{"formula": "Hf2Br5Cl", "sg": "Amm2", "xc": "vdW-DF3-opt2", "D(E) averaged from about 0.2 eV below to about 0.2 eV above EF [states/eV per atom]": 0.457}
{"formula": "V3IrN", "sg": "Pm-3m", "case": "lattice parameters set to Fe3IrN values", "xc": "r²SCAN", "D(E) averaged from about 0.2 eV below to about 0.2 eV above EF [states/eV per atom]": 0.708}
{"formula": "SrIn4As2", "sg": "C2/m", "xc": "r²SCAN", "D(E) averaged from about 0.2 eV below to about 0.2 eV above EF [states/eV per atom]": 0.352}
{"formula": "LiIr2AgO6", "sg": "R3", "xc": "PBEsol", "D(E) averaged from about 0.2 eV below to about 0.2 eV above EF [states/eV per atom]": 0.625}